DFT results

## Mn₄Ta₂O₉ (No. 165)
r²SCAN+U results
formation energy: -2.62 eV/atom

## Sb₀.₅₃₃As₁.₄₆₇Te₃ (No. 166), disordered solid solution
r²SCAN+rVV10 results
formation energy: -0.02 eV/atom

## Cu₀.₃₇₅Mg₀.₆₂₅WO₄ (No. 13), disordered solid solution
DFT (r2SCAN) results
formation energy: -2.32 eV/atom

## Y₀.₂₅Gd₁.₇₅WO₆ (No. 19), disordered solid solution
DFT (r2SCAN) results
formation energy: -3.25 eV/atom

## Mn₀.₂₅Sc₀.₇₅B₂ (No. 191), disordered solid solution
DFT (r2SCAN) results
formation energy: -0.74 eV/atom

## BaTe₂F₁₀ (No. 15)
r²SCAN+rVV10 results
formation energy: -2.80 eV/atom

## Mo₃MnGa₂C₂ (No. 156)
DFT (r2SCAN) results
formation energy: -0.13 eV/atom

## BiMoO4 (Cmcm)
DFT (r2SCAN) results
formation energy: -1.83 eV/atom